First-principles data

Formula  Symmetry  System  Functional  Remark  Result  lab value
trigonal Ta$_{4}$WTiC$_{6}$  P3m1, #156  -  DFT (PBEsol)  -  cell volume per atom 10.7 Å³/atom  -
tetragonal AgCuAl$_{2}$  P4mm, #99  -  DFT (PBEsol)  -  cell volume per atom 14.9 Å³/atom  -
B2 CoGa  Pm$\bar{3}$m, #221  -  DFT (PBE)  -  electronic density of states near the Fermi level (within about 0.2 eV) 0.635 states/eV per atom; mean Fermi speed 2.693 10⁵ m/s  -
orthorhombic MnFe$_{2}$  Fmmm, #69  shear strain of +3% between the [001] and [100] directions  LAK  -  electronic density of states near the Fermi level (within about 0.2 eV) 0.734 states/eV per atom; mean Fermi speed 3.944 10⁵ m/s; DOS spin polarization near E$_{F}$ -55.32 %; largest on-site spin moment 3.221 μ_B  -
NiCuAl2  P4/mmm  -  r2SCAN meta-GGA  -  formation energy from the elements -0.47 eV atom⁻¹  -
orthorhombic WPO$_{5}$  Pnma, #62  under uniaxial strain of -1% in the [010] direction  DFT (PBEsol)  -  distance from oxygen to the furthest atom in its first coordination sphere 1.857 Å; average lateral strain 0.356 %  -
trigonal TaSiC$_{2}$  P3m1, #156  -  DFT (PBE)  -  cell parameter a 3.221 Å; unit-cell edge length c 16.57 Å; ρ 7.798 g/cm3; mean distance to the closest neighbouring atom 1.969 Å; shortest Ta–X distance (X in the first shell) 2.046 Å; distance from tantalum to the furthest atom in its first coordination sphere 2.168 Å  -
monoclinic SnPtTe$_{4}$  P2/m, #10  -  rev-vdW-DF2  -  ρ 8.189 g/cm3; mean distance to the closest neighbouring atom 2.791 Å; cell parameter a 5.468 Å; cell length b 4.170 Å; unit-cell edge length c 7.331 Å; β angle of the conventional unit cell 90.77 deg  -
tetragonal NbN  I4$_{1}$md, #109  (001) in-plane biaxial strain of -2.25%, no out-of-plane cell relaxation  PBE0@PBE  -  calculated E$_{g}$ 1.43 eV  unstrained NbN (δ, cubic, Fm-3m): band gap 0 eV (a metal, no gap)
orthorhombic BaSrZn$_{2}$O$_{2}$S$_{2}$  Amm2, #38  -1.5% (001) biaxial strain  PET-OMat-S+D3(BJ) (machine-learned potential)  -  strain energy E$_{s}$ 3.509 meV/atom; average in-plane stress (tensile positive) -2.080 GPa  -
HgZn5Te6  Cm  -  SCAN  -  conduction-band effective mass 0.07 m0  -
beta-MoB$_{2}$  -  -  SCAN  doubtful: it includes the strain energy of another functional's geometry  relative energy vs. the P63/mmc polymorph -4.08 meV/atom  -